According to r2SCAN, the (210) surface of actinium platinum antimonide AcPtSb [F-43m, No. 216] (remark: perhaps lowered by a distortion) has a γ_surf of 0.8 J m-2.
According to PBEsol, MgZnCd2Se4 on GaInAs2 at +0.9% strain, cation first has a strain magnitude in the barrier of 0.120 %.